Calculated properties

Formula  Symmetry  Case  Functional  Remark  Result
Sr2ZrTiO6  I4/m  (100) surface, ending in O over O and Sr2ZrTiO2  DFT (r2SCAN)  -  surface energy σ 1.2 J/m^2
bixbyite indium oxide  -  Mg at the In position complexed with N at the O position  DFT (r2SCAN)  the host may rearrange around Mg_In–N_O(+4)  metastable (4+/3+) defect level above the top of the valence band 0.19 eV
6H-silicon carbide  No. 186  antisite C on the Si sublattice, 2b position, (x, y, z) = (1/3, 2/3, 0.83), growth chemical potentials giving the defect its lowest E_form  r2SCAN with HSE06 band edges  -  defect formation energy at the valence band maximum (q = +1) 3.38 eV; defect formation energy at the valence band maximum (q = 0) 3.24 eV
In5RbS8  No. 12  antisite In on the S sublattice, Wyckoff position 4i (0.26, 0, 0.35)  r2SCAN with HSE06 band edges  further charges may be stable  (3+/+) defect level above the top of the valence band 1.57 eV; (3+/+) defect level below the bottom of the conduction band 0.76 eV; (+/−) defect level above the top of the valence band 2.25 eV; (+/−) defect level below the bottom of the conduction band 0.09 eV; (−/3−) defect level above the top of the valence band 2.25 eV; (−/3−) defect level below the bottom of the conduction band 0.08 eV
α-alumina  No. 167  C at the O position complexed with C at the O position  hybrid DFT (HSE06)  C_O–C_O(+4) may not be converged; the host may rearrange around C_O–C_O(+4); a level of C_O–C_O may be missing  total magnetization for charge state q = +4 0 Bohr magnetons
monoclinic silicon arsenide  -  Ge at the As position, Wyckoff position 4i (0.33, 0, 0.33)  r2SCAN+rVV10 with HSE06 band edges  -  (0/−) defect level above the top of the valence band 0.28 eV; (0/−) defect level below the bottom of the conduction band 1.25 eV
L11 CuPt (01-12) surface  -  CuPt-terminated, with CuPt beneath  DFT (r2SCAN)  -  WF 5.3 eV
Co3Y (10-11) surface  No. 166  terminated by a half-occupied layer of Y, with Co beneath  DFT (r2SCAN)  -  change in distance of the outermost Y atoms from the slab midplane on relaxation -0.35 angstrom
CrSb2S6  No. 12  -  r2SCAN+rVV10  -  net spin moment 0.0 μ_B/atom
purple plague (AuAl2)  No. 225  (110) surface, AuAl2-terminated, with AuAl2 beneath  DFT (r2SCAN)  -  WF 4.6 eV
Rh3V (110) surface  No. 221  terminated by a half-occupied layer of Rh, with VRh beneath  DFT (r2SCAN)  -  surface energy σ 2.8 J/m^2
AgCuIn2Se4  I-4  (110) surface, ending in Se over AgIn, from the bulk band edges  hybrid DFT (HSE06)  -  EA 5.0 eV
MoSi (100) surface  No. 129  terminated by a half-occupied layer of MoSi, with MoSi beneath  DFT (r2SCAN)  -  change in distance of the outermost Mo atoms from the slab midplane on relaxation -0.20 angstrom; change in distance of the outermost Si atoms from the slab midplane on relaxation -0.15 angstrom
ZrLa2CaO6 (10-14) surface  No. 148  terminated by 2 O, with LaO beneath  DFT (r2SCAN)  -  change in distance of the outermost O atoms from the slab midplane on relaxation -0.35 angstrom
m-hafnium oxide  -  Nb at the Hf position complexed with Zr at the Hf position  hybrid DFT (HSE06)  -  binding energy for Fermi level at the host's own trapped hole's level (isolated defects minus complex) 0.01 eV; binding energy for E_F = E_v + E_g/2 (isolated defects minus complex) 0.01 eV; binding energy for n-type limit, E_F = E_c (isolated defects minus complex) -0.08 eV; binding energy for neutral pair from neutral constituents (isolated defects minus complex) 0.01 eV
MnPd7  Cmmm  (010) surface, ending in 2 Pd over 2 Pd and 2 Pd  DFT (r2SCAN)  -  WF 4.7 eV
FexMn1−xSi (x = 0.25)  No. 198  random mixed crystal  DFT (r2SCAN)  -  mean absolute spin magnetic moment within Fe atomic spheres 1.43 Bohr magnetons; mean absolute spin magnetic moment within Mn atomic spheres 2.13 Bohr magnetons; mean absolute spin magnetic moment within Si atomic spheres 0.11 Bohr magnetons
GaInAg2Te2Se2 (11-1) surface  No. 5  Te-terminated, with In beneath, from the bulk band edges  r2SCAN+rVV10  -  EA 4.8 eV
CuAu-ordered InAlAs2  P-4m2  Fe on In's site, in the growth that favours it most  r2SCAN+rVV10 with HSE06 band edges  -  energy of defect formation with the Fermi level at the gap centre 1.05 eV
Sc3YO6  No. 11  Co at the Sc position, 2e Wyckoff site, (x, y, z) = (0.17, 0.25, 0.59)  r2SCAN with HSE06 band edges  -  number of unpaired electrons (q = +2) 2; number of unpaired electrons (q = +1) 1; number of unpaired electrons (q = 0) 0.00; number of unpaired electrons (q = -1) 3; number of unpaired electrons (q = -2) 2
MgGeTe2  No. 166  Te self-interstitial, growth conditions giving the lowest defect formation energy  r2SCAN+rVV10 with HSE06 band edges  further charges may be stable  energy of defect formation with the Fermi level at the gap centre 2.03 eV
Al4Bi2O9 (010) surface  No. 55  terminated by Bi (out of BiAl), with 2 O, Al (out of BiAl), O, O, Al2O, O, O, BiAl, 2 O, 2 O, BiAl and O beneath  DFT (r2SCAN)  -  surface energy σ 0.9 J/m^2
Ba2TeSe2  I4/mmm  -  r2SCAN+rVV10 with HSE06 band edges  -  p-type doping limit above the VBM -0.03 eV; n-type pinning energy below the conduction band minimum 0.64 eV
shandite SnInCo3S2 (0001) surface  -  terminated by a half-occupied layer of In, with S beneath  DFT (r2SCAN)  -  half the trace of the surface stress tensor (tensile positive) 1.2 N/m